Calculated properties

Formula  Space group  Method  Result
VPt14Zn  #123  r2SCAN  maximum spin moment within an atomic sphere 1.07 Bohr magnetons
Cr2FeB2  #65  r2SCAN  maximum spin moment within an atomic sphere 2.66 Bohr magnetons
CdCoF6  #148  r2SCAN+U  maximum spin moment within an atomic sphere 0.91 Bohr magnetons
FrMnP  #129  r2SCAN+rVV10  maximum spin moment within an atomic sphere 3.87 Bohr magnetons
FeSn2F11  #72  r2SCAN+U  maximum spin moment within an atomic sphere 4.09 Bohr magnetons
Hf2WFe5B2  #127  r2SCAN  maximum spin moment within an atomic sphere 0.43 Bohr magnetons; splitting between spin-up and spin-down bands averaged over the top 1 eV of filled states 0.012 eV; average spin splitting in the lowest 1 eV of unoccupied states 0.016 eV; highest degree of spin polarisation of an electric current 7 %
V2RuGa  #71  r2SCAN  maximum spin moment within an atomic sphere 0.78 Bohr magnetons
LaCrTeO6  #163  r2SCAN+U  maximum spin moment within an atomic sphere 2.43 Bohr magnetons
CrTiSbO6  #102  r2SCAN+U  maximum spin moment within an atomic sphere 2.43 Bohr magnetons; ΔE (lowest non-altermagnetic order minus lowest altermagnetic order) -1.1 meV per magnetic atom
VCu2  P6/mmm  r2SCAN  maximum spin moment within an atomic sphere 1.21 Bohr magnetons
Mn2Ni5Zn2  #12  r2SCAN  maximum spin moment within an atomic sphere 3.61 Bohr magnetons
MnRu5Al6  #65  r2SCAN  maximum spin moment within an atomic sphere 3.53 Bohr magnetons
Ba5MgIn2  #140  r2SCAN  maximum spin moment within an atomic sphere 0.13 Bohr magnetons
AlCrSbO6  #102  r2SCAN+U  maximum spin moment within an atomic sphere 1.76 Bohr magnetons; ΔE (lowest non-altermagnetic order minus lowest altermagnetic order) -8.4 meV per magnetic atom
PuRhBi  #62  r2SCAN  maximum spin moment within an atomic sphere 4.85 Bohr magnetons; ΔE (lowest non-altermagnetic order minus lowest altermagnetic order) -29 meV per magnetic atom
Ti2CoNiPt2Al2  P-4m2  r2SCAN  maximum spin moment within an atomic sphere 1.69 Bohr magnetons